Calculated properties

Formula	Space group	Theory	Remark	Result
NpCs4S4	I-42m, #121	r²SCAN+rVV10	-	average volume of cesium atoms by Bader partitioning 40.1 Å³; average volume of neptunium atoms by Bader partitioning 21.6 Å³; average volume of sulfur atoms by Bader partitioning 41.9 Å³
Co3MnTi2	Cmmm, #65	DFT-r2SCAN	-	net magnetic moment μ 1.0 μB per atom
Pt3Si4	C2/m, #12	DFT-r2SCAN	-	wavelength at the reflectance minimum 470 nm; minimum reflectance of the dip 37 %
In6MgY5	Immm, #71	DFT-r2SCAN	-	average volume per atom 26 Å³/atom
ZnCdTeSe	Cc, #9	r²SCAN+rVV10	-	elastic stiffness constant C44 28.0 GPa; elastic stiffness constant C55 28.0 GPa; elastic stiffness constant C66 12.3 GPa; elastic stiffness constant C15 0.4 GPa; elastic stiffness constant C25 0.9 GPa; elastic stiffness constant C35 0.2 GPa
Na3Ca3AlSb4	P63mc	r²SCAN+rVV10	-	Al–Sb nearest-neighbor distance 2.65 Å; Na–Sb nearest-neighbor distance 3.00 Å; Ca–Sb nearest-neighbor distance 3.23 Å
Tl3BiAs2O8	P-3m1, #164	DFT-r2SCAN	-	CBM effective mass 0.54 mₑ
Y6Se2S3	R-3m, #166	DFT-r2SCAN	-	average volume of yttrium atoms by Bader partitioning 19.4 Å³; average volume of selenium atoms by Bader partitioning 30.9 Å³; average volume of sulfur atoms by Bader partitioning 27.0 Å³
ZnLa2P4	P-4m2, #115	DFT-r2SCAN	-	free-carrier plasma frequency 4.41 eV; r.m.s. Fermi speed 8.70 ×10⁵ m/s; ρλ 26.4 ×10⁻¹⁶ Ω m²; lowest free-carrier plasma energy 0.56 eV; ħω_p (max) 5.38 eV; resistivity scaling figure of merit ρλ for the best axis 17.7 ×10⁻¹⁶ Ω m²
K3Lu2As3	P21/m	r²SCAN+rVV10	-	Lu–As nearest-neighbor distance 2.68 Å; K–As nearest-neighbor distance 3.25 Å
Gd2CoSn4	Amm2	DFT-r2SCAN	-	E_form -0.5 eV per atom
CaNiCN	P4/nmm	DFT-r2SCAN	metallic, and in good metals electrons carry most of the heat	κe (Wiedemann–Franz, 300 K) 16 W/(m K); B/G 2.00; compressional wave velocity 7.41 km/s; shear-wave speed cs 4.06 km/s; average sound velocity 4.53 km/s; θ_Debye 606 K; glass limit of κ_lat 1.7 W/(m K)
AgLaSrTe3	C2/m, #12	r²SCAN+rVV10	-	average volume per atom 33 Å³/atom
Ru3Zr3Ge2B	P-62m, #189	DFT-r2SCAN	-	free-carrier plasma frequency 3.53 eV; r.m.s. Fermi speed 4.58 ×10⁵ m/s; ρλ 18.7 ×10⁻¹⁶ Ω m²; lowest free-carrier plasma energy 1.34 eV; ħω_p (max) 5.81 eV; resistivity scaling figure of merit ρλ for the best axis 6.96 ×10⁻¹⁶ Ω m²
TlCrHfSe4	P2/m	r²SCAN+rVV10	-	largest on-site spin moment (sphere-integrated) 2.92 Bohr magnetons
Zr3Y4O12	P1, #1	DFT-r2SCAN	-	average volume of yttrium atoms by Bader partitioning 12.3 Å³; average volume of zirconium atoms by Bader partitioning 10.3 Å³; average volume of oxygen atoms by Bader partitioning 14.1 Å³